With rSCAN, we obtain for monoclinic BiSbSe₃ (No. 12) a DOS near E_F (about ±0.2 eV) of 0.059 states/eV per atom. With PBEsol, we obtain for monoclinic AuAsSe (No. 11) (at 3 GPa) (remark: doubtful) a DOS near E_F (about ±0.2 eV) of 0.345 states/eV per atom. Calculations on rhombohedral Pb₄N₂HCl (No. 166) with PBEsol yield a DOS near E_F (about ±0.2 eV) of 0.197 states/eV per atom. Calculations on hexagonal Ta₂GaSi (No. 194) with r2SCAN yield a DOS near E_F (about ±0.2 eV) of 0.537 states/eV per atom.